DFT results

Q: What does r²SCAN+rVV10 give for a full inhibitor layer of pyridine (bound by pyridine → C5H4N* + ½ H2) on clean Cu(111) surface (1.48 nm² cell, 4.7 molecules per nm²) (remark: the full layer is unfavourable at 200 °C and 100 Pa)?
A: The mean carbon-copper bond length to the surface is 2.06 angstrom, the mean nitrogen-copper bond length to the surface is 2.00 angstrom, the mean qB of the largest adsorbed fragment of each molecule is -0.48 e and the change in cell dipole moment relative to the uninhibited surface, positive with the positive end outward is 2.17 e Å.

Task: estimate the scalar-relativistic PBE0 result for an isolated pair of neutral Li and W atoms (lowest electronic state found, head-on collision, by centre-of-mass energy) (remark: not checked against measurements; lacks spin-orbit coupling, which matters here).
Answer: minimum internuclear distance at a collision energy of 1 eV 1.808 angstrom, minimum internuclear distance at a collision energy of 3 eV 1.615 angstrom, minimum internuclear distance at a collision energy of 10 eV 1.260 angstrom, minimum internuclear distance at a collision energy of 30 eV 0.999 angstrom and minimum internuclear distance at a collision energy of 100 eV 0.742 angstrom

Task: estimate the ωB97X-D3(BJ) result for gaseous Ru(dmbd) (name: (2,3-dimethylbutadiene)ruthenium).
Answer: shortest central atom–ligand distance d(Ru–C) 2.041 angstrom and longest Ru–C distance from the central atom to a ligand 2.054 angstrom

Q: What does unimolecular rate theory on ωB97M-V//PBE0-D3(BJ) give for gaseous RhH(CO)4 (10 Pa in 100 Pa of N2) (remark: this method missed its lab check on main-group rates)?
A: The log10 of the upper limit to the total single-step unimolecular decomposition rate in s⁻¹ at 100 °C is 5.1, the log10 of the upper limit to the total single-step unimolecular decomposition rate in s⁻¹ at 200 °C is 6.0, the log10 of the upper limit to the total single-step unimolecular decomposition rate in s⁻¹ at 300 °C is 6.5 and the log10 of the upper limit to the total single-step unimolecular decomposition rate in s⁻¹ at 400 °C is 6.6.

Q: What does HSE06 on r²SCAN+rVV10 geometries give for AlN with 41.7% cation-site Lu doping in the layered-hexagonal (h-BN-type) phase, layers held planar (stress-free, one quasi-random Al28Lu20N48 cell) (remark: this method missed its lab check)?
A: The calculated electronic band gap (counting any defect levels) is 2.53 eV.

Task: estimate the harmonic transition-state theory on optB88-vdW//rev-vdW-DF2 result for the reaction of Ni(tmeda)Cl2* with Al(C2H5)3* to form Ni(tmeda)Cl* and Al(C2H5)3Cl* on Al/Ni-terminated NiAl(110) (tmeda: tetramethylethylenediamine) (remark: the same calculation in rev-vdW-DF2 missed its lab check on barriers; only an estimate, as no saddle converged; further bonds break past the saddle).
Answer: log10 of the forward rate constant in s⁻¹ at 200 °C, per site at unit coverages 8.0, log10 of the forward rate constant in s⁻¹ at 300 °C, per site at unit coverages 8.7, log10 of the forward rate constant in s⁻¹ at 400 °C, per site at unit coverages 9.2 and log10 kb (s⁻¹ per site, unit coverages) at 300 °C 1.8

Q: What does rev-vdW-DF2//r²SCAN+rVV10 give for the reaction O-H* + SiMe3(NMe2) → O-SiMe3* + HNMe2 (SiMe3(NMe2) = (dimethylamino)trimethylsilane) on NH2/OH/NH-terminated amorphous Si2N2O (1.7, 3.4 and 3.4 groups/nm², respectively) (1.18 nm² cell) (remark: r2SCAN+rVV10 missed its lab check on barriers; its edge-sharing tetrahedra may be unusually reactive; one patch of a glass that a learned potential made; the slab has a lower form)?
A: The surface reaction barrier starting from the adsorbed state is 0.45 eV and the energy of the transition state with respect to the separated reactants is -0.27 eV.

Q: What does rev-vdW-DF2 on r²SCAN+rVV10 geometries give for the reaction Si-O + HBr → Si-Br + H-O of one molecule with one Si-O bond in phosphosilicate glass with one P to eight Si (modelled as Si32P4O74) (lowest found in a search over such bonds) (remark: the same calculation in r2SCAN+rVV10 missed its lab check on reaction energies; the glass is a bond-switching model)?
A: The energy change on reaction, starting from the free gas and the gas-free glass (negative when favoured) is -0.09 eV.

Q: What does DFT-r2SCAN give for Re at the W Σ3 (112) symmetric tilt GB with [1-10] tilt axis (bcc) (one solute atom per 0.74 nm²) (remark: this method missed its lab check)?
A: The energy change on moving the solute from a substitutional site in bulk W to the most stable segregation site is -0.25 eV.

Q: What does LAK on r²SCAN geometries give for an H atom (of a hydroxyl; nearest O at 0.994 and 1.76 Å; its O has Zn at 1.93 Å (which has 4 O), Zn at 2.20 Å (4 O), In at 2.37 Å (3 O)) at interstitial H (charge -1; as a hydroxyl; nearest metals Zn at 2.5 Å, Zn at 2.5 Å, In at 2.6 Å, In at 2.9 Å and In at 3.0 Å) in In-Ga-Zn oxide (amorphous, 4:2:3 metal atomic ratio) (remark: such values missed their lab check, which had only other elements; a learned potential made the glass; it may ionize in a larger cell; metals trap two of the electrons, and in HSE06 such forms are almost never as stable as charge +1)?
A: The ²H quadrupolar coupling constant (C_Q) is 0.207 MHz and the quadrupole asymmetry parameter η is 0.04.

Task: estimate the r²SCAN ΔSCF on r²SCAN+rVV10 geometries result for a C atom (in C3H9HfO3; bonded to 3 H and O; one of 3 alike) of the adsorbed product of the step Si-H* + Hf(OMe)4 → Si-Hf(OMe)3* + MeOH on hydrogen-passivated Si(100)-2×1 surface with a single H on every dimer atom (coverage 0.85 per nm²) (remark: not checked against measurements; the product may have lower forms).
Answer: shift in carbon 1s binding energy from that of C bonded to 3 H and O in vapor-phase hafnium tetramethoxide -0.37 eV, initial-state part of the C 1s shift (relative to C bonded to 3 H and O in gaseous Hf(OMe)4) 0.90 eV and final-state (screening) part of the C 1s shift (relative to C bonded to 3 H and O in gaseous Hf(OMe)4) -1.27 eV

Q: What does CCSD(T)//ωB97X-D3(BJ) give for the gas-phase dissociative ionization e⁻ + RuMe4 → RuMe3⁺ + CH3 + 2 e⁻ (remark: not checked against measurements)?
A: The reaction threshold energy from thermochemistry at 0 K is 10.05 eV.

Task: estimate the RPBE//rev-vdW-DF2 result for Ta((CH3)3CN)(CH3NCH2)(N(CH3)2)2 adsorbed on N-terminated ε-TaN(10-11) (remark: the same calculation in rev-vdW-DF2 missed its lab check).
Answer: formation energy relative to Ta(s), CH4(g), NH3(g) and H2(g) 8.83 eV

Task: estimate the DFT-r2SCAN result for Rh_Si in zinc-blende SiGe (an ordered alloy, in its lowest form at each charge) (remark: the same atoms are lower as another defect; not checked against measurements).
Answer: charge-state transition level (+/0) referenced to the VBM 0.39 eV, pressure coefficient of the (+1/0) charge transition level with respect to the valence band edge -1 meV/GPa and d[EC − ε(+1/0)]/dP -16 meV/GPa

Q: What does r²SCAN with half a core hole give for an O atom (neighbours Ga at 1.84 Å (which has 4 O), Ga at 1.85 Å (4 O), In at 2.10 Å (6 O)) in non-crystalline In-Ga oxide of metal composition In:Ga = 1:1 (defect-free, quenched sample 4, 1 eV broadening, energy scale calibrated to ZnO's measured peak) (remark: not checked against measurements; a learned potential made the glass)?
A: The O K-edge XAS peak cross-section (1st of 4 peaks) is 1.09 Mb, the O K-edge absorption cross section at the 2nd of 4 peaks is 1.26 Mb, the maximum cross-section of the 3rd of 4 peaks in the O K-edge absorption spectrum is 0.48 Mb and the cross section at the 4th of 4 maxima in the O K-edge XANES is 0.48 Mb.

Task: estimate the PBE0-D3(BJ)//ωB97X-D3(BJ) result for gaseous SbF4 (name: antimony tetrafluoride) (remark: not checked against measurements).
Answer: vertical IP 11.46 eV, adiabatic ionization potential 10.00 eV, electron affinity (vertical) 3.60 eV, EA_ad 4.53 eV and E(neutral) − E(anion) at the anion's equilibrium geometry 5.21 eV